Calculated properties

formula & functional & initial-state Sr-O bond length for the ligand that is lost [Å] & total Wiberg-Mayer bond order to the dissociating ligand & reciprocal of the compliance constant of the bond that breaks [N/m] & q_Bader(leaving ligand) in the reactant [e] & ΔE_elec for dissociation into unrelaxed fragments [kJ mol⁻¹] \\
\hline
the gas-phase reaction Sr(OMe)2 → Sr(OMe) + OMe & PBE0-D3(BJ) & 2.150 & 0.32 & 198 & -0.82 & 371 \\
gas-phase reaction Sr(OH)2 → Sr(OH) + OH & PBE0-D3(BJ) & 2.152 & 0.35 & 200 & -0.83 & 426 \\